The (100) surface of Ti2NiSn in Ama2 (9.1 Å film) was studied in PW91 (remark: doubtful: it includes the strain energy of another functional's geometry), where its surface energy equals 1.3 J/m2.